Calculated properties

Within PBEsol, a (10-10) thin film of TiPdIn (≈8-Å-thick layer) is found to have a work function φ of 4.86 eV.
Within LDA, the (001) surface of YGe [I41/amd] (10.6 Å film) is found to have a work function φ of 2.96 eV.
Within r2SCAN+D3(BJ), the (010) surface of Zr8CN2 [C2/m] (7.7 Å film) is found to have a work function φ of 3.04 eV.
the MgPd<sub>5</sub>Ag<sub>4</sub> (1 0 1) surface [P4/mmm] (9.3 Å thin film) was studied in PBEsol, where its work function φ equals 4.61 eV.
the B19 TiPd (1 0 0) surface [Pmma] (13.6 Å thin film) was studied in HSE12s, where its work function φ equals 4.04 eV.
the Cu<sub>3</sub>Si (0001) surface [P6<sub>3</sub>/mmc] (6.1 Å thin film) was studied in LDA (remark: doubtful), where its work function φ equals 5.20 eV.
The (10-10) surface of TaAu5 [P-62m] (12.8 Å film) was studied in r2SCAN, where its work function φ equals 5.18 eV.
the LaNb<sub>2</sub>Al<sub>4</sub> (1 0 0) surface [I4/mmm] (14.0 Å thin film) was studied in PBEsol, where its work function φ equals 4.22 eV.
The (001) surface of Pt2Pd8Sn [C2/m] (11.9 Å film) was studied in PBEsol, where its work function φ equals 5.04 eV.
A (0001) film of Ca (about 13 Å thick) was studied in r2SCAN, where its work function φ equals 3.19 eV.
Within HSE12s, the (0001) surface of Ni3In [P63/mmc] (6.2 Å film) (remark: doubtful) is found to have a work function φ of 4.30 eV.
Within WC, the NbW<sub>2</sub>Mo<sub>8</sub> (1 1 0) surface [C2/m] (8.3 Å thin film) is found to have a work function φ of 3.85 eV.